First-principles data

Q: What does r²SCAN+rVV10 give for Sr2C2At (C2/c)?
A: The C 2p electron count per atom (filled states) is 3.4, the occupied C 2p band center relative to the Fermi level is -4.74 eV, the At 6p electron count per atom (filled states) is 5.7 and the occupied At 6p band center relative to the Fermi level is -4.96 eV.

Task: estimate the r2SCAN result for Zr2MnGa8 (P4/mmm).
Answer: Zr 4d electron count per atom (filled states) 3.3, occupied Zr 4d band center relative to the Fermi level -2.88 eV, Mn 3d electron count per atom (filled states) 6.0, occupied Mn 3d band center relative to the Fermi level -2.27 eV, Ga 4s electron count per atom (filled states) 1.1 and occupied Ga 4s band center relative to the Fermi level -6.86 eV

Task: estimate the r²SCAN+rVV10 result for Y₆CuTe₂ (P6̄2m, no. 189).
Answer: Te 5p electron count per atom (filled states) 4.4 and occupied Te 5p band center relative to the Fermi level -4.40 eV

Q: What does r2SCAN give for Ba₆Ag₂As (P2₁/c, no. 14)?
A: The As 4p electron count per atom (filled states) is 5.1 and the occupied As 4p band center relative to the Fermi level is -2.04 eV.

Task: estimate the r2SCAN result for Mg₈PtGa₂ (C2/m, no. 12).
Answer: Pt 5d electron count per atom (filled states) 9.5, occupied Pt 5d band center relative to the Fermi level -3.56 eV, Ga 4s electron count per atom (filled states) 1.7, occupied Ga 4s band center relative to the Fermi level -6.43 eV, Ga 4p electron count per atom (filled states) 3.9 and occupied Ga 4p band center relative to the Fermi level -2.43 eV

Q: What does r2SCAN give for Mg₂ZnO₃ (Cmc2₁, no. 36)?
A: The Zn 3d electron count per atom (filled states) is 9.9, the occupied Zn 3d band center relative to the valence band maximum is -3.88 eV, the O 2p electron count per atom (filled states) is 5.5 and the occupied O 2p band center relative to the valence band maximum is -1.84 eV.

Q: What does r2SCAN give for Ca₃Zn₉Si₂ (Immm, no. 71)?
A: The Zn 3d electron count per atom (filled states) is 10, the occupied Zn 3d band center relative to the Fermi level is -7.62 eV, the Si 3p electron count per atom (filled states) is 4.1 and the occupied Si 3p band center relative to the Fermi level is -3.27 eV.

Task: estimate the r2SCAN result for CaZrGeO₅ (P1̄, no. 2).
Answer: O 2p electron count per atom (filled states) 5.1 and occupied O 2p band center relative to the valence band maximum -1.92 eV

Q: What does r2SCAN give for Y₃AuAl₃Ge₂ (P6̄2m, no. 189)?
A: The Ge 4s electron count per atom (filled states) is 1.3, the occupied Ge 4s band center relative to the Fermi level is -9.20 eV, the Ge 4p electron count per atom (filled states) is 3.0 and the occupied Ge 4p band center relative to the Fermi level is -3.16 eV.

Task: estimate the r2SCAN result for SrPd2Ge (P63/mmc).
Answer: Pd 4d electron count per atom (filled states) 9.4, occupied Pd 4d band center relative to the Fermi level -3.25 eV, Ge 4s electron count per atom (filled states) 1.5, occupied Ge 4s band center relative to the Fermi level -8.99 eV, Ge 4p electron count per atom (filled states) 3.2 and occupied Ge 4p band center relative to the Fermi level -3.13 eV

Q: What does r2SCAN give for BaCa₁₁ (P6/mmm, no. 191)?
A: The Ba 5p electron count per atom (filled states) is 6.0 and the occupied Ba 5p band center relative to the Fermi level is -14.51 eV.

Task: estimate the r²SCAN+rVV10 result for PdTeBrCl (P1̄, no. 2).
Answer: Br 4p electron count per atom (filled states) 5.3, occupied Br 4p band center relative to the valence band maximum -2.66 eV, Cl 3p electron count per atom (filled states) 5.4 and occupied Cl 3p band center relative to the valence band maximum -2.68 eV

Q: What does r2SCAN give for Pd₇SbTe₂ (I4/mmm, no. 139)?
A: The Te 5s electron count per atom (filled states) is 1.7, the occupied Te 5s band center relative to the Fermi level is -12.92 eV, the Te 5p electron count per atom (filled states) is 4.1 and the occupied Te 5p band center relative to the Fermi level is -4.90 eV.

Task: estimate the r2SCAN result for PrPdP (P6₃/mmc, no. 194).
Answer: Pr 5d electron count per atom (filled states) 2.0, occupied Pr 5d band center relative to the Fermi level -3.15 eV, Pd 4d electron count per atom (filled states) 9.3, occupied Pd 4d band center relative to the Fermi level -3.79 eV, P 3p electron count per atom (filled states) 3.9 and occupied P 3p band center relative to the Fermi level -3.55 eV

Q: What does r2SCAN give for Ti₃PN₂ (P6₃/mmc, no. 194)?
A: The Ti 3d electron count per atom (filled states) is 2.7, the occupied Ti 3d band center relative to the Fermi level is -3.42 eV, the P 3p electron count per atom (filled states) is 3.7, the occupied P 3p band center relative to the Fermi level is -4.00 eV, the N 2p electron count per atom (filled states) is 4.2 and the occupied N 2p band center relative to the Fermi level is -5.52 eV.

Q: What does r²SCAN+U give for alluaudite Na₂MnFe₂(PO₄)₃?
A: The O 2p electron count per atom (filled states) is 5.1 and the occupied O 2p band center relative to the valence band maximum is -4.58 eV.

Task: estimate the r2SCAN result for ZnNiOS (P6₃mc, no. 186).
Answer: Zn 3d electron count per atom (filled states) 9.9, occupied Zn 3d band center relative to the valence band maximum -6.49 eV, Ni 3d electron count per atom (filled states) 8.3, occupied Ni 3d band center relative to the valence band maximum -2.13 eV, O 2p electron count per atom (filled states) 5.2 and occupied O 2p band center relative to the valence band maximum -3.29 eV

Q: What does r²SCAN+rVV10 give for Sr5As2OS (P4/mmm)?
A: The S 3p electron count per atom (filled states) is 5.4 and the occupied S 3p band center relative to the valence band maximum is -2.60 eV.

Task: estimate the r²SCAN+rVV10 result for MgHgSe2 (P3m1).
Answer: Hg 5d electron count per atom (filled states) 10, occupied Hg 5d band center relative to the valence band maximum -6.37 eV, Se 4p electron count per atom (filled states) 5.2 and occupied Se 4p band center relative to the valence band maximum -2.23 eV

Task: estimate the r2SCAN result for Zr₂TiRh₄As₄ (Pm, no. 6).
Answer: As 4s electron count per atom (filled states) 1.6, occupied As 4s band center relative to the Fermi level -12.12 eV, As 4p electron count per atom (filled states) 3.6 and occupied As 4p band center relative to the Fermi level -4.34 eV

Q: What does r2SCAN give for Y₃AuS₆ (P1̄, no. 2)?
A: The Y 4d electron count per atom (filled states) is 1.7, the Au 5d electron count per atom (filled states) is 9.1, the occupied Au 5d band center relative to the valence band maximum is -4.48 eV, the S 3p electron count per atom (filled states) is 4.7 and the occupied S 3p band center relative to the valence band maximum is -2.06 eV.

Task: estimate the r²SCAN+rVV10 result for Ta₄CTe₈ (Pbam, no. 55).
Answer: Te 5p electron count per atom (filled states) 4.1 and occupied Te 5p band center relative to the Fermi level -3.31 eV

Task: estimate the r2SCAN result for ZrGeSi (Cmcm, no. 63).
Answer: Si 3p electron count per atom (filled states) 2.8 and occupied Si 3p band center relative to the Fermi level -4.08 eV

Task: estimate the r²SCAN+rVV10 result for C10H28N32O8 (P-1).
Answer: N 2p electron count per atom (filled states) 3.3 and occupied N 2p band center relative to the valence band maximum -5.57 eV

Q: What does r2SCAN give for LiLaAmSbO₆ (P1̄, no. 2)?
A: The O 2p electron count per atom (filled states) is 4.9 and the occupied O 2p band center relative to the valence band maximum is -3.49 eV.

Task: estimate the r2SCAN result for La2CoSi3 (P6/mmm).
Answer: La 5d electron count per atom (filled states) 2.2, occupied La 5d band center relative to the Fermi level -2.36 eV, La 4f electron count per atom (filled states) 0.2, occupied La 4f band center relative to the Fermi level -1.63 eV, Co 3d electron count per atom (filled states) 7.9 and occupied Co 3d band center relative to the Fermi level -1.64 eV

Task: estimate the r2SCAN result for Sc₄Zr₂Ga₃N₃ (C2/c, no. 15).
Answer: Sc 3d electron count per atom (filled states) 1.7, occupied Sc 3d band center relative to the Fermi level -2.32 eV, Zr 4d electron count per atom (filled states) 2.7, occupied Zr 4d band center relative to the Fermi level -2.59 eV, Ga 4s electron count per atom (filled states) 1.3 and occupied Ga 4s band center relative to the Fermi level -5.69 eV

Q: What does r2SCAN give for YTaSi (I4/mmm)?
A: The Y 4d electron count per atom (filled states) is 2.1, the occupied Y 4d band center relative to the Fermi level is -1.81 eV, the Ta 5d electron count per atom (filled states) is 4.0, the occupied Ta 5d band center relative to the Fermi level is -2.00 eV, the Si 3p electron count per atom (filled states) is 3.1 and the occupied Si 3p band center relative to the Fermi level is -2.61 eV.

Task: estimate the r²SCAN+rVV10 result for C32H20Cl4F6N4NiS2 (P-1).
Answer: F 2p electron count per atom (filled states) 4.9 and occupied F 2p band center relative to the valence band maximum -7.45 eV

Q: What does r²SCAN+U give for ZrTaVO6 (P42nm)?
A: The O 2p electron count per atom (filled states) is 4.9 and the occupied O 2p band center relative to the valence band maximum is -3.91 eV.

Task: estimate the r2SCAN result for CaMgAuGa (Amm2).
Answer: Au 5d electron count per atom (filled states) 9.7, occupied Au 5d band center relative to the Fermi level -5.26 eV, Ga 4s electron count per atom (filled states) 1.5, occupied Ga 4s band center relative to the Fermi level -6.07 eV, Ga 4p electron count per atom (filled states) 3.0 and occupied Ga 4p band center relative to the Fermi level -2.43 eV

Q: What does r²SCAN+rVV10 give for Rb₅AuOBr₂ (Cmcm, no. 63)?
A: The Rb 4p electron count per atom (filled states) is 6.0, the occupied Rb 4p band center relative to the valence band maximum is -11.34 eV, the Au 5d electron count per atom (filled states) is 10, the occupied Au 5d band center relative to the valence band maximum is -2.71 eV, the O 2p electron count per atom (filled states) is 5.4 and the occupied O 2p band center relative to the valence band maximum is -0.20 eV.